Computed values

| compound | symmetry | case | functional | remark | result |
|---|---|---|---|---|---|
| InMoO4F | C2/m | +3% uniaxial strain along [001] | r2SCAN+rVV10 | doubtful: it relaxed to a cell whose proportions differ from the given one's by over 8% | total energy per atom referenced to zero strain 0.319 meV/atom; uniaxial stress (+ tensile, − compressive) 0.217 GPa |
| Mg2Si | Fm-3m | +2.4% uniaxial strain along [001] | r2SCAN | - | total energy per atom referenced to zero strain 4.500 meV/atom; uniaxial stress (+ tensile, − compressive) 2.815 GPa |
| monoclinic CsKAgSb | P2₁/m, no. 11 | biaxially strained by -3.6% in the (001) plane, cell otherwise fixed | r2SCAN | - | total energy per atom referenced to zero strain 12.76 meV/atom; average in-plane stress (σxx + σyy)/2 (tensile > 0) -1.642 GPa |
| As4Se3Te3 | Cm | -3% biaxial strain in the (100) plane, other dimensions held | PET-OMAD-S+D3(BJ) (machine-learned potential) | - | total energy per atom referenced to zero strain 17.99 meV/atom; average in-plane stress (σxx + σyy)/2 (tensile > 0) -4.343 GPa |
| monoclinic Pb₅Se₄Te | C2/m, no. 12 | uniaxial strain ε = +0.75% along [001] | LDA | - | total energy per atom referenced to zero strain 0.257 meV/atom; uniaxial stress (+ tensile, − compressive) 0.389 GPa |
| hexagonal AlSb | P6₃/mmc, no. 194 | (0001) in-plane biaxial strain of +1% | r2SCAN | doubtful | total energy per atom referenced to zero strain 0.973 meV/atom |
| orthorhombic Y₂AlN₃ | Immm, no. 71 | (010) in-plane biaxial strain of +0.8% | r2SCAN+D3(BJ)-ATM | - | total energy per atom referenced to zero strain 2.004 meV/atom; average in-plane stress (σxx + σyy)/2 (tensile > 0) 3.045 GPa |
| InGa5As6 | P31m | +1.5% uniaxial strain along [11-20] | MACE-MPA-0 (machine-learned potential) | - | total energy per atom referenced to zero strain 1.298 meV/atom; uniaxial stress (+ tensile, − compressive) 1.129 GPa |
| rhombohedral Al₄P₃As | R3m, no. 160 | (0001) in-plane biaxial strain of -0.5% | r2SCAN | - | total energy per atom referenced to zero strain 0.656 meV/atom; average in-plane stress (σxx + σyy)/2 (tensile > 0) -0.996 GPa |
| brookite (TiO₂) | - | under uniaxial strain of +1.6% in the [001] direction, other dimensions fixed | Buckingham (force field) | - | total energy per atom referenced to zero strain 2.688 meV/atom; uniaxial stress (+ tensile, − compressive) 5.044 GPa |
| trigonal MgZnO₂ | P-3m1, no. 164 | uniaxial strain ε = +1% along [0001] | PET-OMat-S (machine-learned potential) | - | total energy per atom referenced to zero strain 0.799 meV/atom; uniaxial stress (+ tensile, − compressive) 2.610 GPa |
| tetragonal Al₄C₂SSe | I-4, no. 82 | shear strain of +5.4% between the [100] and [001] directions | PET-OMat-S (machine-learned potential) | - | total energy per atom referenced to zero strain 13.30 meV/atom; shear stress component 4.874 GPa |
| rhombohedral TeSe₂ | R-3m, no. 166 | under uniaxial strain of +1.5% in the [1-100] direction, other dimensions fixed | rev-vdW-DF2 | - | total energy per atom referenced to zero strain 1.294 meV/atom; uniaxial stress (+ tensile, − compressive) 1.062 GPa |
| rhombohedral alite (Ca₃SiO₅) | - | uniaxial strain ε = +0.5% along [0001] | rigid-ion Morse (force field) | - | total energy per atom referenced to zero strain 0.138 meV/atom; uniaxial stress (+ tensile, − compressive) 0.620 GPa |
| tetragonal Cu₂CdSnTe₄ | I-42m, no. 121 | uniaxial strain ε = +1.6% along [001] | MACE-MPA-0 (machine-learned potential) | - | total energy per atom referenced to zero strain 0.653 meV/atom; uniaxial stress (+ tensile, − compressive) 0.427 GPa |
| ScInAlN3 | P3m1 | +1% biaxial strain in the (0001) plane | OFR2 | - | total energy per atom referenced to zero strain 2.978 meV/atom; average in-plane stress (σxx + σyy)/2 (tensile > 0) 4.776 GPa |
| wurtzite InP | - | uniaxial strain ε = +0.75% along [1-100] | r2SCAN | - | total energy per atom referenced to zero strain 0.421 meV/atom; uniaxial stress (+ tensile, − compressive) 0.717 GPa |
| wurtzite InAs | P63mc | -1.5% biaxial strain in the (0001) plane | LDA | - | total energy per atom referenced to zero strain 5.087 meV/atom; average in-plane stress (σxx + σyy)/2 (tensile > 0) -1.995 GPa |
| rhombohedral YCd₂SbO₆ | R3, no. 146 | shear strain of +2.25% between the [0001] and [11-20] directions | MACE-MPA-0 (machine-learned potential) | - | total energy per atom referenced to zero strain 1.342 meV/atom; shear stress component 1.404 GPa |
| monoclinic CsSnF₂Br | Cm, no. 8 | uniaxial strain ε = +1.5% along [010] | PBEsol+D3(BJ) | - | total energy per atom referenced to zero strain 0.336 meV/atom; uniaxial stress (+ tensile, − compressive) 0.435 GPa |
| rhombohedral Al₄C₃ | - | (11-20) in-plane biaxial strain of -0.75% | r2SCAN | - | total energy per atom referenced to zero strain 1.588 meV/atom; average in-plane stress (σxx + σyy)/2 (tensile > 0) -2.941 GPa |
| rhombohedral TiSnPtS₆ | R3, no. 146 | (0001) in-plane biaxial strain of +2.4% | r2SCAN+D3(BJ) | doubtful: the cells may differ in a second way, such as a distortion that only some of them made, so their differences needn't come from the stated change | total energy per atom referenced to zero strain 11.08 meV/atom |
| rhombohedral Mg₂Hg₃Se₃Te₂ | R3m, no. 160 | (0001) in-plane biaxial strain of +1.5% | PET-OMAD-S+D3(BJ) (machine-learned potential) | - | total energy per atom referenced to zero strain 3.096 meV/atom; average in-plane stress (σxx + σyy)/2 (tensile > 0) 1.122 GPa |
| trigonal CsScGeBr₆ | P312, no. 149 | shear strain of +1.5% between the [11-20] and [0001] directions | r2SCAN | - | total energy per atom referenced to zero strain 0.140 meV/atom; shear stress component 0.074 GPa |